{"compound": "tetragonal Sn3Si7", "space_group": "I-4m2", "system": "+1.5% [001] uniaxial strain", "method": "optB88-vdW", "DOS within ~0.2 eV of EF [states/eV per atom]": 0.128}